| Formula | Space group | Theory | Result |
|---|---|---|---|
| La6As2Te3S | C2/m | r2SCAN+rVV10 | n(La 5d) per atom summed over filled states 2.1; n(La 4f) per atom summed over filled states 0.2; La 4f-band center vs. EF (occupied states) -2.26 eV; n(As 4s) per atom summed over filled states 1.5; As 4s-band center vs. EF (occupied states) -10.62 eV; n(As 4p) per atom summed over filled states 3.7 |
| BaLu2CoO5 | Pnma | r2SCAN+U | n(Co 3d) per atom summed over filled states 7.2; centroid of the occupied Co 3d PDOS (E_VBM = 0) -2.97 eV; n(O 2p) per atom summed over filled states 5.1; centroid of the occupied O 2p PDOS (E_VBM = 0) -2.65 eV |
| LaScCu10 | Pmmm | r2SCAN | n(La 5d) per atom summed over filled states 2.5; La 5d-band center vs. EF (occupied states) -2.86 eV; n(La 4f) per atom summed over filled states 0.2; La 4f-band center vs. EF (occupied states) -2.48 eV; n(Sc 3d) per atom summed over filled states 1.8; Sc 3d-band center vs. EF (occupied states) -2.36 eV |
| SiP2Se6 | R3 | r2SCAN+rVV10 | n(Si 3p) per atom summed over filled states 2.3; n(P 3p) per atom summed over filled states 3.1; n(Se 4p) per atom summed over filled states 4.3; centroid of the occupied Se 4p PDOS (E_VBM = 0) -2.42 eV |
| Ga8SbAs7 | F-43m | r2SCAN | n(Ga 4s) per atom summed over filled states 1.1; centroid of the occupied Ga 4s PDOS (E_VBM = 0) -7.04 eV; n(Ga 4p) per atom summed over filled states 1.9; n(Sb 5s) per atom summed over filled states 1.4; centroid of the occupied Sb 5s PDOS (E_VBM = 0) -9.37 eV; n(Sb 5p) per atom summed over filled states 3.4 |
| Hf3Pd2Ga4 | C2/m | r2SCAN | n(Ga 4p) per atom summed over filled states 2.3; Ga 4p-band center vs. EF (occupied states) -3.40 eV |
| PaHSeBr | R3m | r2SCAN+rVV10 | n(Pa 6d) per atom summed over filled states 2.5; n(Pa 5f) per atom summed over filled states 1.8; Pa 5f-band center vs. EF (occupied states) -1.69 eV; n(H 1s) per atom summed over filled states 1.0; H 1s-band center vs. EF (occupied states) -5.09 eV; n(Se 4p) per atom summed over filled states 4.3 |
| Mg3Ti2Al18 | Fd-3m | r2SCAN | n(Ti 3d) per atom summed over filled states 3.4; Ti 3d-band center vs. EF (occupied states) -1.81 eV; n(Al 3p) per atom summed over filled states 2.2; Al 3p-band center vs. EF (occupied states) -3.85 eV |